DFT results

| compound | space group | functional | result |
|---|---|---|---|
| Ca2LaTaSe6 | R-3 | GAM | theoretical lowest direct band-gap energy E_dir 0.910 eV |
| Pb4CGe3 | P-4m2 | PET-OMat-S (machine-learned potential) | B0 44 GPa |